DFT results

With PBEsol on r2SCAN+rVV10 geometries, we obtain for perovskite BaZrO$_{3}$ with 2 In substituting for Zr and 1 O vacancy per 8 formula units (lowest-energy arrangement found, fully relaxed cell, space group Pmm2, pseudocubic a ≤ b ≤ c) (remark: not checked against measurements; its symmetry isn't settled) a mean Born effective charge of In along a of 3.83 e, a mean Born effective charge of In along b of 3.83 e, a mean Born effective charge of In along c of 2.27 e, a mean Born effective charge of O along a of -2.81 e, a mean Born effective charge of O along b of -2.82 e and a mean Born effective charge of O along c of -2.74 e.